Simulation summary

With PBEsol on r2SCAN geometries, we obtain for Pd on W's site in amorphous W50Si20N30 (mean over sites) (remark: not checked against measurements; a learned potential made the glass; only 2 sites gave a value; sites were chosen for an easy hop of the host's atom) a barrier to hop into a neighbouring W vacancy of 0.58 eV.
Calculations on an Bi atom occupying an W site in amorphous W4N (averaged over sites) with PBEsol on r2SCAN geometries (remark: not checked against measurements; a learned potential made the glass; only 1 site gave a value; sites were chosen for an easy hop of the host's atom) yield a barrier to hop into a neighbouring W vacancy of 0.31 eV and an activation energy of the vacancy hop relative to W's own (barrier difference less binding) of -2.28 eV.
With r²SCAN, we obtain for an Au atom occupying an W site in amorphous WSi2 (averaged over sites) (remark: not checked against measurements; a learned potential made the glass; sites were chosen for an easy hop of the host's atom) a barrier to hop into a neighbouring W vacancy of 0.91 eV.
With r²SCAN, we obtain for an Zr atom occupying an W site in amorphous W64B20N16 (averaged over sites) (remark: not checked against measurements; a learned potential made the glass; other atoms move most in some hops; some hops end in hardly any well; sites were chosen for an easy hop of the host's atom) a barrier to hop into a neighbouring W vacancy of 0.55 eV.